First-principles data

transition-state theory on r²SCAN+rVV10 run on α-cristobalite SiO2(101) with 4.9 NH2 per nm², reaction N-H* + SiCl4 → N-SiCl3* + HCl (first ligand exchange), 1.63 nm² cell (remark: this method missed its lab check on barriers; the surface is metastable, as it has a lower form) finished: log_10 r for barrier crossing from the gas phase (r in s⁻¹ per unoccupied site, p = 1 Torr, T = 100 °C) = 1.9, log_10 r for barrier crossing from the gas phase (r in s⁻¹ per unoccupied site, p = 1 Torr, T = 200 °C) = 1.6, log_10 r for barrier crossing from the gas phase (r in s⁻¹ per unoccupied site, p = 1 Torr, T = 300 °C) = 1.5, log_10 r for barrier crossing from the gas phase (r in s⁻¹ per unoccupied site, p = 1 Torr, T = 400 °C) = 1.4, log10 of the first-order rate constant in s⁻¹ for barrier crossing from the adsorbed state at 100 °C = 9.6, log10 of the first-order rate constant in s⁻¹ for barrier crossing from the adsorbed state at 200 °C = 10.3